Calculated properties

When Sr4SbPBr2 (I-4m2, #119) is calculated with r2SCAN, the formation energy is -1.8 eV/atom.
We ran BLYP on ZnCuMg6 (I4/mmm, #139) and found that its volume is 20 Å³/atom.
When LiSrCuF6 (P312) (+0.75% uniaxial strain along [1-100]) is calculated with r2SCAN, the largest spin moment on one atom is 1.237 μB, the energy relative to the unstrained cell is 0.126 meV/atom and the uniaxial stress, positive in tension is 0.412 GPa.
When Au2InSb (Pm, #6) (uniaxial strain ε = -0.75% along [010]) is calculated with MACE-MPA-0 (machine-learned potential), the volume is 23 Å³/atom.
When TeBr3 (Cm, #8) (at 1 GPa) is calculated with HSE06+D3, the longest distance from Br to its first shell of neighbours is 2.839 Å and the change in volume is -10.48 %.
When GaBrI2 (P-1, #2) is calculated with HSE06+D3, the calculated smallest direct gap is 3.396 eV.
We ran r2SCAN+D3(BJ)+SOC on AuMgCsSe2 (P2/c, #13) and found that its electron effective mass is 0.39 m_e.
We ran PET-OMat-S (machine-learned potential) on ZnMoNb2 (P4/mmm, #123) (uniaxial strain ε = -1.5% along [110]) (remark: without LO-TO splitting) and found that its highest zone-center phonon is 239 cm-1.